Simulation summary

Ga₂Ni₃Mn (space group P3̄m1), (112̄0) slab, 8.1 Å thick | vdW-DF2 | density of states within about 0.2 eV of the Fermi level 0.660 states/eV per atom | spin polarisation near the Fermi level -22.63 % | largest spin moment on one atom 3.666 μB
CuRhScSi₂ (space group I4̄m2), (100) slab, 5.7 Å thick | AM05 | calculated band gap 0.00 eV
Ga5P3Sb2 (space group Imm2), (100) surface, 8.1 Å film | MS-B86bl (remark: doubtful: it includes the strain energy of another functional's geometry) | surface energy 0.52 J/m²
hexagonal TiB₂, (101̄1) slab, 8.1 Å thick | HSE12s (remark: doubtful: it includes the strain energy of another functional's geometry) | surface energy 3.43 J/m²
PbCN₂ (space group Pnma), sheet, 2-layer | rev-vdW-DF2 | calculated band gap 1.83 eV
Sn₂InNi₈ (space group Immm), neutral indium antisite on the tin site, 33 atoms per supercell, pure elements as reference | r²SCAN+rVV10 | defect formation energy 0.41 eV
AlRh₂Ta (space group P4/mmm), (110) slab, 4.1 Å thick | BEEF-vdW | density of states within about 0.2 eV of the Fermi level 0.766 states/eV per atom
CoFe₁₅ (space group Pm3̄m), neutral iron vacancy (site 1 of 4), supercell of 32 atoms, under cobalt-rich conditions | MACE-MPA-0 (machine-learned potential) | defect formation energy 2.15 eV